compound	space group	system	theory	remark	result
SrMgPt2Sn(100)	I-4m2	film 4.3 angstroms in thickness	TM	doubtful: it includes the strain energy of another functional's geometry	E_surf 1.16 J/m^2
InCrS3	-	S-site Sb (Sb_S) (next to 1 Cr and 2 In) in a sheet, on 1 of 12 sublattice sites	r2SCAN meta-GGA	doubtful	work function φ 5.80 eV
α-Al2O3	R-3c	Pt substituting for Al, 1 in 16	DFT (PBEsol)	-	net spin magnetic moment per cell 0.999 μ_B; maximum atom-resolved spin moment 0.580 μ_B
LaRu2Zn2C	P4/mmm	Si substituting for C, 1 in 4	AM05	doubtful: it includes the strain energy of another functional's geometry	substitutional energy -0.02 eV
Ti3VO8	P2/m	O-site S (S_O) (site 4 of 4), on 1 of 32 sublattice sites	HSE06 hybrid DFT	-	a 4.630 Å; lattice constant b 2.953 Å; c-axis length 9.267 Å; mean distance between the dopant and its 3 nearest neighbours 2.294 Å; change in average atomic volume 4.067 %
SrRh2Zn	-	(11-20) film, about 11 Å thick (on the ordered crystal's own axes), with Co for the outermost Rh	HISS	-	density of states within about 0.2 eV of the Fermi energy 0.269 states/eV per atom; spin polarisation near the Fermi level -7.09 %; maximum atom-resolved spin moment 1.935 μ_B
MoSi2-type Au2Al(100)	-	film 8.3 angstroms in thickness	vdW-DF-cx	-	work function φ 4.46 eV
Sr5Pd2Sn	Fmmm	Sn-site Bi (Bi_Sn), on 1 of 4 sublattice sites	WC	-	density of states within about 0.4 eV of the Fermi energy 0.572 states/eV per atom
Sn2Cd6TeSSe6	Amm2	-	HSE06 hybrid DFT	doubtful: it includes the strain energy of another functional's geometry	mixing energy relative to SnCd3SSe3 and SnCd3TeSe3 in the I4mm structure 0.428 meV atom⁻¹
Mg2MnI3Br3	P1	-	DFT-LDA	-	maximum atom-resolved spin moment 4.231 μ_B
Sn2SiGe5C2	Cm	-	PET-OMAD-S (machine-learned potential)	-	V/N 19.3 Å³ per atom
Pb3Se2Te	P2/m	-	PET-OMAD-S (machine-learned potential)	-	ΔEf -0.46 eV per atom
La2Pd4As3Te	C222	As-site Sn (Sn_As) (5-fold site), on 1 of 9 sublattice sites	r2SCAN meta-GGA	-	density of states within about 0.4 eV of the Fermi energy 0.430 states/eV per atom
Ge2Te3	R-3m	free-standing 2D crystal, thickness of 2 layers	TM	-	density of states within about 0.2 eV of the Fermi energy 0.589 states/eV per atom
CuAl2O4 spinel	-	-	PBEsol+DMFT	-	max. long-lived d moment (PM state) 0.946 μ_B; highest instantaneous on-site magnetic moment of the d electrons 0.975 μ_B
Ca3RhZn3	P-1	Zn-site Cu (Cu_Zn) (3-fold site), on 1 of 12 sublattice sites	rev-vdW-DF2	doubtful: it includes the strain energy of another functional's geometry	substitutional energy 0.67 eV
NaAgF4	I4/mcm	neutral antisite Na on the Ag sublattice (Na_Ag), 24-atom simulation cell, with respect to the elemental phases	MACE-MPA-0 (machine-learned potential)	doubtful: the cell, or its vacuum, may be too small for this result	E_form -0.28 eV
CoPt2Ni(11-20)	R-3m	film 4.0 angstroms in thickness	DFT (PBEsol)	-	E_surf 2.45 J/m^2
ScNi2P2	I4/mmm	neutral antisite Ni on the Sc sublattice (Ni_Sc), 25-atom simulation cell, with respect to the elemental phases	DFT (PBEsol)	-	E_form 3.55 eV
TiFeSi	Pnma	-	HSE06 hybrid DFT	-	density of states within about 0.4 eV of the Fermi energy 0.130 states/eV per atom
Rb4AlIn2GaAs4O2	P1	-	DFT (PBEsol)	-	effective mass of electrons 0.16 m_0
Li3NbO4	Pmn21	-	SevenNet-l3i5 (machine-learned potential)	-	bulk modulus B0 58 GPa
CoPS3	C2/m	free-standing 2D crystal, thickness of 2 layers	r2SCAN+rVV10	-	IP 4.99 eV
Y5Pd4Ga	P4/mmm	(110) surface, 4.9 Å film	DFT (PBEsol)	-	work function φ 3.09 eV